Within transition-state theory on r²SCAN+rVV10, the reaction [C11H19O2]* + Ru(EtCp)2 → EtCp* + [C11H19O2]Ru(EtCp)* (Ru(EtCp)2 = bis(ethylcyclopentadienyl)ruthenium) at a full inhibitor layer of 2,2,6,6-tetramethyl-3,5-heptanedione (enol) (bound by Hthd → C11H19O2* + ½ H2; 1.7 per nm²) on TiN(100) (clean surface) (in-plane cell area 1.78 nm², pressure of the gas 10 Pa) (remark: not checked against measurements; from a constrained structure, not a true saddle; its electronic state is in doubt; with estimated vibrations) is found to have an Arrhenius activation energy for reaction from the adsorbed state (250 °C) of 6.17 eV, a log10 of the prefactor of the reaction from the adsorbed state in s⁻¹ at 250 °C of 13.5, a log k (base 10, k in s⁻¹) for the surface reaction from the adsorbed state at 250 °C of -46.0 and a decadic logarithm of the reaction probability per incident molecule at 250 °C of -58.4.